With PBE, we obtain for TaVS5 (#107) (1 GPa) a volume change of -1.903 %.